Computed values

Task: estimate the r2SCAN meta-GGA result for ZnAuRhNb (P4mm, tetragonal).
Answer: field gradient Vzz (Nb) 2.05 ×10²¹ V/m², field gradient's asymmetry (Nb) 0.00, quadrupole coupling size (Nb) 15.9 MHz, highest NQR line (Nb) 2.64 MHz, field gradient Vzz (Rh) 2.37 ×10²¹ V/m² and field gradient's asymmetry (Rh) 0.00

Task: estimate the r²SCAN+rVV10 result for SnInBiCl$_{6}$ (P-31c, trigonal).
Answer: field gradient Vzz (Bi) 2.47 ×10²¹ V/m², field gradient's asymmetry (Bi) 0.00, quadrupole coupling size (Bi) 25.2 MHz, highest NQR line (Bi) 4.19 MHz, field gradient Vzz (In) 0.71 ×10²¹ V/m² and field gradient's asymmetry (In) 0.00

Q: What does r2SCAN meta-GGA give for ordered Ba$_{0.5}$Ca$_{2.5}$Ag (Immm, orthorhombic)?
A: The field gradient Vzz (Ba) is -4.87 ×10²¹ V/m², the field gradient's asymmetry (Ba) is 0.06, the quadrupole coupling size (Ba) is 27.8 MHz, the highest NQR line (Ba) is 13.9 MHz, the field gradient Vzz (Ag) is 0.28 ×10²¹ V/m² and the field gradient's asymmetry (Ag) is 0.93.

Task: estimate the r²SCAN+rVV10 result for Fr$_{2}$SeBr$_{4}$Cl$_{2}$ (I4/mmm, tetragonal).
Answer: field gradient Vzz (Fr) -2.23 ×10²¹ V/m², field gradient's asymmetry (Fr) 0.00, field gradient Vzz (Se) 8.63 ×10²¹ V/m², field gradient's asymmetry (Se) 0.00, field gradient Vzz (Br) 48.1 ×10²¹ V/m² and field gradient's asymmetry (Br) 0.03

Q: What does r2SCAN meta-GGA give for Sn$_{2}$Zn$_{2}$ScY (P6$_{3}$/mmc, hexagonal)?
A: The field gradient Vzz (Zn) is 1.74 ×10²¹ V/m², the field gradient's asymmetry (Zn) is 0.00, the quadrupole coupling size (Zn) is 5.14 MHz, the highest NQR line (Zn) is 1.54 MHz, the field gradient Vzz (Sn) is -1.70 ×10²¹ V/m² and the field gradient's asymmetry (Sn) is 0.00.

Task: estimate the r2SCAN meta-GGA result for Ti$_{3}$ZnSr$_{4}$O$_{12}$ (Im-3m, cubic).
Answer: field gradient Vzz (Sr) -0.48 ×10²¹ V/m², field gradient's asymmetry (Sr) 0.00, quadrupole coupling size (Sr) 3.55 MHz, highest NQR line (Sr) 0.592 MHz, field gradient Vzz (Zn) 0.00 ×10²¹ V/m² and field gradient Vzz (Ti) -1.56 ×10²¹ V/m²

Task: estimate the r²SCAN+rVV10 result for TeSe$_{2}$ (P-3m1, trigonal).
Answer: field gradient Vzz (Te) 2.52 ×10²¹ V/m², field gradient's asymmetry (Te) 0.00, field gradient Vzz (Se) 2.35 ×10²¹ V/m² and field gradient's asymmetry (Se) 0.00

Task: estimate the r2SCAN meta-GGA result for MnVP (P-62m, hexagonal).
Answer: field gradient Vzz (V) -2.39 ×10²¹ V/m², field gradient's asymmetry (V) 0.83, quadrupole coupling size (V) 3.00 MHz, highest NQR line (V) 0.596 MHz, field gradient Vzz (Mn) -0.91 ×10²¹ V/m² and field gradient's asymmetry (Mn) 0.35

Task: estimate the r²SCAN+rVV10 result for C4H4N4Cl2 (P21/c).
Answer: field gradient Vzz (Cl) 34.2 ×10²¹ V/m², field gradient's asymmetry (Cl) 0.14, quadrupole coupling size (Cl) 67.6 MHz and highest NQR line (Cl) 33.9 MHz

Task: estimate the r²SCAN+rVV10 result for Ta$_{3}$AlTe$_{6}$ (Pnma, orthorhombic).
Answer: field gradient Vzz (Al) -4.04 ×10²¹ V/m², field gradient's asymmetry (Al) 0.70, quadrupole coupling size (Al) 14.3 MHz and highest NQR line (Al) 3.98 MHz

Q: What does r2SCAN meta-GGA give for In$_{2}$AgY$_{3}$ (P-3m1, trigonal)?
A: The field gradient Vzz (Ag) is 0.52 ×10²¹ V/m² and the field gradient's asymmetry (Ag) is 0.00.

Task: estimate the r²SCAN+rVV10 result for AsOCl (P2$_{1}$/c, monoclinic).
Answer: field gradient Vzz (As) -25.2 ×10²¹ V/m², field gradient's asymmetry (As) 0.02, quadrupole coupling size (As) 190 MHz, highest NQR line (As) 94.8 MHz, field gradient Vzz (O) 12.1 ×10²¹ V/m² and field gradient's asymmetry (O) 0.54

Q: What does r2SCAN meta-GGA give for TaURbO$_{6}$ (Imma, orthorhombic)?
A: The field gradient Vzz (Rb) is -0.89 ×10²¹ V/m², the field gradient's asymmetry (Rb) is 0.39, the quadrupole coupling size (Rb) is 2.86 MHz, the highest NQR line (Rb) is 1.47 MHz, the field gradient Vzz (U) is 6.73 ×10²¹ V/m² and the field gradient's asymmetry (U) is 0.71.

Task: estimate the r²SCAN+U result for NiMnO2F2 (P2/c).
Answer: field gradient Vzz (Ni) 3.64 ×10²¹ V/m², field gradient's asymmetry (Ni) 0.17, quadrupole coupling size (Ni) 14.3 MHz, highest NQR line (Ni) 7.16 MHz, field gradient Vzz (Mn) -3.98 ×10²¹ V/m² and field gradient's asymmetry (Mn) 0.06

Task: estimate the r²SCAN+rVV10 result for C$_{14}$H$_{10}$N$_{2}$O$_{4}$S (P-1, triclinic).
Answer: field gradient Vzz (S) 7.36 ×10²¹ V/m², field gradient's asymmetry (S) 0.17, quadrupole coupling size (S) 12.3 MHz and highest NQR line (S) 6.21 MHz

Task: estimate the r2SCAN meta-GGA result for AlGaNiFe (Pmmm, orthorhombic).
Answer: field gradient Vzz (Fe) 1.50 ×10²¹ V/m², field gradient's asymmetry (Fe) 0.82, field gradient Vzz (Ni) 1.70 ×10²¹ V/m², field gradient's asymmetry (Ni) 0.00, quadrupole coupling size (Ni) 6.67 MHz and highest NQR line (Ni) 3.33 MHz

Task: estimate the r²SCAN+rVV10 result for CuLaCaTeSe$_{2}$ (Cmcm, orthorhombic).
Answer: field gradient Vzz (Te) -13.6 ×10²¹ V/m², field gradient's asymmetry (Te) 0.24, field gradient Vzz (Se) 10.3 ×10²¹ V/m² and field gradient's asymmetry (Se) 0.12

Task: estimate the r2SCAN meta-GGA result for ZnPd$_{4}$Mg$_{2}$La (R-3m, rhombohedral).
Answer: field gradient Vzz (La) -10.4 ×10²¹ V/m², field gradient's asymmetry (La) 0.00, quadrupole coupling size (La) 51.9 MHz, highest NQR line (La) 11.1 MHz, field gradient Vzz (Mg) 1.12 ×10²¹ V/m² and field gradient's asymmetry (Mg) 0.00

Task: estimate the r2SCAN meta-GGA result for In$_{5}$FeLa (P4/mmm, tetragonal).
Answer: field gradient Vzz (La) 0.44 ×10²¹ V/m², field gradient's asymmetry (La) 0.00, quadrupole coupling size (La) 2.19 MHz and highest NQR line (La) 0.469 MHz

Q: What does r2SCAN meta-GGA give for Li2TaO3 (Fddd)?
A: The field gradient Vzz (Ta) is -10.6 ×10²¹ V/m², the field gradient's asymmetry (Ta) is 0.17, the quadrupole coupling size (Ta) is 809 MHz and the highest NQR line (Ta) is 173 MHz.

Task: estimate the r²SCAN+U result for MnCs$_{2}$SiO$_{4}$ (Cmc2$_{1}$, orthorhombic).
Answer: field gradient Vzz (Mn) 8.04 ×10²¹ V/m², field gradient's asymmetry (Mn) 0.17, quadrupole coupling size (Mn) 64.1 MHz, highest NQR line (Mn) 19.1 MHz, field gradient Vzz (Si) 1.02 ×10²¹ V/m² and field gradient's asymmetry (Si) 0.48

Task: estimate the r2SCAN meta-GGA result for GaIn$_{10}$Mg$_{4}$ (I4/m, tetragonal).
Answer: field gradient Vzz (Mg) 0.77 ×10²¹ V/m², field gradient's asymmetry (Mg) 0.61, quadrupole coupling size (Mg) 3.72 MHz, highest NQR line (Mg) 1.05 MHz, field gradient Vzz (Ga) 0.17 ×10²¹ V/m² and field gradient's asymmetry (Ga) 0.00

Q: What does r2SCAN meta-GGA give for ilmenite-type MgNaCl$_{3}$?
A: The field gradient Vzz (Na) is -0.009 ×10²¹ V/m², the field gradient's asymmetry (Na) is 0.00, the quadrupole coupling size (Na) is 0.023 MHz, the highest NQR line (Na) is 0.012 MHz, the field gradient Vzz (Mg) is 0.075 ×10²¹ V/m² and the field gradient's asymmetry (Mg) is 0.00.

Q: What does r2SCAN meta-GGA give for NbV8Mo3 (P3m1)?
A: The field gradient Vzz (Nb) is 1.71 ×10²¹ V/m², the field gradient's asymmetry (Nb) is 0.00, the quadrupole coupling size (Nb) is 13.2 MHz and the highest NQR line (Nb) is 2.20 MHz.

Task: estimate the r2SCAN meta-GGA result for Zr6FeSi2 (P-62m).
Answer: field gradient Vzz (Fe) 2.81 ×10²¹ V/m², field gradient's asymmetry (Fe) 0.00, field gradient Vzz (Si) 1.82 ×10²¹ V/m² and field gradient's asymmetry (Si) 0.00

Q: What does r2SCAN meta-GGA give for Y2Ru2B2C (C2/m)?
A: The field gradient Vzz (Y) is -4.26 ×10²¹ V/m², the field gradient's asymmetry (Y) is 0.23, the field gradient Vzz (Ru) is -2.54 ×10²¹ V/m², the field gradient's asymmetry (Ru) is 0.33, the quadrupole coupling size (Ru) is 28.2 MHz and the highest NQR line (Ru) is 8.29 MHz.

Task: estimate the r²SCAN+U result for BiCuF6 (R-3).
Answer: field gradient Vzz (Bi) -2.92 ×10²¹ V/m², field gradient's asymmetry (Bi) 0.46, quadrupole coupling size (Bi) 29.8 MHz, highest NQR line (Bi) 4.88 MHz, field gradient Vzz (Cu) -0.28 ×10²¹ V/m² and field gradient's asymmetry (Cu) 0.24

Task: estimate the r²SCAN+rVV10 result for NbO$_{2}$Cl (Pnma, orthorhombic).
Answer: field gradient Vzz (Nb) -15.0 ×10²¹ V/m², field gradient's asymmetry (Nb) 0.91, quadrupole coupling size (Nb) 116 MHz, highest NQR line (Nb) 18.0 MHz, field gradient Vzz (Cl) -11.9 ×10²¹ V/m² and field gradient's asymmetry (Cl) 0.46

Q: What does r²SCAN+rVV10 give for CdCsHSe$_{2}$ (Cmme, orthorhombic)?
A: The field gradient Vzz (H) is 0.23 ×10²¹ V/m², the field gradient's asymmetry (H) is 0.17, the quadrupole coupling size (H) is 0.016 MHz, the highest NQR line (H) is 0.012 MHz, the field gradient Vzz (Se) is 6.45 ×10²¹ V/m² and the field gradient's asymmetry (Se) is 0.12.

Task: estimate the r2SCAN meta-GGA result for Al$_{9}$Rh$_{2}$Ca (P6/mmm, hexagonal).
Answer: field gradient Vzz (Ca) -0.83 ×10²¹ V/m², field gradient's asymmetry (Ca) 0.00, quadrupole coupling size (Ca) 0.817 MHz, highest NQR line (Ca) 0.175 MHz, field gradient Vzz (Rh) -2.20 ×10²¹ V/m² and field gradient's asymmetry (Rh) 0.00

Task: estimate the r2SCAN meta-GGA result for V$_{2}$Ti$_{2}$GaS$_{8}$ (Imm2, orthorhombic).
Answer: field gradient Vzz (Ga) 1.42 ×10²¹ V/m², field gradient's asymmetry (Ga) 0.98, quadrupole coupling size (Ga) 5.87 MHz, highest NQR line (Ga) 3.37 MHz, field gradient Vzz (Ti) -1.95 ×10²¹ V/m² and field gradient's asymmetry (Ti) 0.35

Q: What does r2SCAN meta-GGA give for Ga$_{4}$Sc$_{3}$Y (P4/mmm, tetragonal)?
A: The field gradient Vzz (Y) is -1.08 ×10²¹ V/m², the field gradient's asymmetry (Y) is 0.00, the field gradient Vzz (Ga) is 0.53 ×10²¹ V/m², the field gradient's asymmetry (Ga) is 0.89, the quadrupole coupling size (Ga) is 2.18 MHz and the highest NQR line (Ga) is 1.23 MHz.